Calculated properties

ωB97M-V//ωB97X-D3(BJ) predicts that the gas-phase dissociation AcOtBu⁻ (in loosely held pieces) → (CH3)3COCO + CH3⁻ (parent molecule: tert-butyl acetate) (remark: not checked against measurements; the ion is at best metastable) has a dissociation energy (T = 0 K) of 3.70 eV.